First-principles data

| Crystal | Case | Theory | Remark | Lower limit of log10 of the uptake rate on Mo(110) over that on SiO2 (150 °C) | Lower limit of log10 of the uptake rate on Mo(110) over that on SiO2 (250 °C) | Lower limit of log10 of the uptake rate on Mo(110) over that on SiO2 (350 °C) | Upper limit of log10 of the uptake rate on Mo(110) over that on SiO2 (150 °C) | Upper limit of log10 of the uptake rate on Mo(110) over that on SiO2 (250 °C) | Upper limit of log10 of the uptake rate on Mo(110) over that on SiO2 (350 °C) |
|---|---|---|---|---|---|---|---|---|---|
| bare Mo(110) as against amorphous SiO₂ with 4.1 × 10¹⁴ OH/cm² | initial uptake of bis(ethylbenzene)molybdenum with no inhibitor, 10 Pa precursor partial pressure | transition-state theory on r²SCAN+rVV10 (no better than guessing on published processes) | this method missed its lab check on sticking probabilities; first steps on ideal surfaces, not a film's selectivity; one patch of a glass that a learned potential made; the limits are for a further step that takes 1 s or no time; the slab has a lower form; this approach missed its lab check on selectivity; uptake on Mo(110) may be too high; uptake on SiO2 is rough | 5.9 | 5.9 | 5.9 | 7.4 | 9.7 | 11.3 |